formula	functional	remark	electron barrier [eV]	hole barrier [eV]
Pm-3m VRh3(110) on I41/amd HfSiO4(101)	r2SCAN+rVV10 with HSE06 band edges	this method failed a lab check: a barrier's change between two metals on one substrate	3.27	4.02